Calculated properties

tetragonal GeSi2C2Sn (I-4m2) / DFT (PBEsol) / enthalpy of formation: 0.44 eV per atom
hexagonal NbTa2N3 (P-62m), (10-10) face, d_slab = 9.0 Å / DFT (PBEsol) / electronic density of states near the Fermi level (within about 0.2 eV): 0.506 states/eV per atom
Ti5CoIn2N2 (I4/mmm) / DFT (PBEsol) (remark: not the ground state) / electronic density of states near the Fermi level (within about 0.4 eV): 0.975 states/eV per atom / degree of spin polarisation around E_F: -8.56 % / largest on-site spin moment: 0.587 μB
orthorhombic SnCdO3 (Pnma), (001) face, d_slab = 5.5 Å / DFT (PBEsol) / mean NN distance: 2.055 Å / separation of the film's two opposite outermost atomic planes: 4.534 Å / shortest nearest-neighbor distance: 1.967 Å